{"formula": "EuGdH4", "sg": "P4/mmm, tetragonal", "xc": "DFT-r2SCAN", "mean atoms-in-molecules (AIM) basin volume for Eu [Å3]": 20.3, "mean atoms-in-molecules (AIM) basin volume for Gd [Å3]": 18.8, "mean atoms-in-molecules (AIM) basin volume for H [Å3]": 10.3}
{"formula": "Rh2NiGa", "sg": "Fm-3m, cubic", "xc": "DFT-r2SCAN", "mean atoms-in-molecules (AIM) basin volume for Rh [Å3]": 15.5, "mean atoms-in-molecules (AIM) basin volume for Ni [Å3]": 10.3, "mean atoms-in-molecules (AIM) basin volume for Ga [Å3]": 10.6}